First-principles data

SiHCl3* → SiHCl2* + Cl* on CoSi2(111), Si-terminated, 1.8 PF3 nm⁻² precoverage (surface cell area 1.12 nm²) was studied in rev-vdW-DF2, where its length of the breaking Si-Cl bond in the transition state equals 2.31 Å, its modulus of the imaginary harmonic frequency of the transition structure on a rigid slab equals 171 cm-1, its net atomic Bader charges summed over the adsorbate in the transition state equals -0.29 e and its ZPE correction to Ea,fwd equals -0.03 eV.
the elementary step SiH2Cl2* → SiH2Cl* + Cl* on the Si termination of TaSi2(10-12) at 15.7 nm⁻² F precoverage (surface cell area 1.53 nm²) was studied in rev-vdW-DF2 (remark: the layer has a lower arrangement that the search missed; the surface itself rearranges; counts from the reactant's rearranged layer; the top may be too high, as its layer is in a higher form than the reactant's; the search may have missed a lower arrangement of the layer; may include a further rebuilding of the surface), where its length of the breaking Si-Cl bond in the transition state equals 2.23 Å, its modulus of the imaginary harmonic frequency of the transition structure on a rigid slab equals 158 cm-1, its net atomic Bader charges summed over the adsorbate in the transition state equals -0.10 e and its ZPE correction to Ea,fwd equals -0.03 eV.
Cl transfer from adsorbed SiCl3OH to the Mo/Si-terminated tetragonal MoSi2(110) surface to give SiCl2OH* and Cl* was studied in rev-vdW-DF2, where its length of the breaking Si-Cl bond in the transition state equals 3.01 Å, its modulus of the imaginary harmonic frequency of the transition structure on a rigid slab equals 52 cm-1, its net atomic Bader charges summed over the adsorbate in the transition state equals -0.99 e and its ZPE correction to Ea,fwd equals 0.00 eV.
Within rev-vdW-DF2, the reaction SiHCl3* → SiHCl2* + Cl* on Ru/Si-terminated CsCl-type RuSi(110) precovered with 2.1 tmm per nm² (0.97 nm² cell, tmm: trimethylenemethane) is found to have a length of the breaking Si-Cl bond in the transition state of 2.22 Å, a modulus of the imaginary harmonic frequency of the transition structure on a rigid slab of 87 cm-1, a net atomic Bader charges summed over the adsorbate in the transition state of -0.29 e and a ZPE correction to Ea,fwd of -0.02 eV.
Within rev-vdW-DF2, SiH3Cl* → SiH3* + Cl* on a CoSi(100) slab (Co/Si-terminated) with a preadsorbed Cp coverage of 1.9 nm⁻² (surface cell area 1.56 nm²) (remark: the barrier may be too high, as the path starts above the reactants' lowest state) is found to have a length of the breaking Si-Cl bond in the transition state of 2.88 Å, a modulus of the imaginary harmonic frequency of the transition structure on a rigid slab of 26 cm-1, a net atomic Bader charges summed over the adsorbate in the transition state of -0.48 e and a ZPE correction to Ea,fwd of -0.01 eV.